Calculated properties

[ωB97M-V/SMD//B3LYP-D4 with no outer waters] aqueous [CrO2(C6H7O7)(OH)] complex, tetrahedral, singlet, ligand bound by 1 alcohol O, protonated at carboxyl O ×3; ligand, in any protonation state: citrate: WBI for Cr–O (ligand alcohol donor) = 0.80, min. Wiberg BO for Cr–O(oxo) = 1.79, largest Cr=O Wiberg bond index = 1.81, Wiberg bond index (WBI) between Cr and the hydroxo ligand = 0.88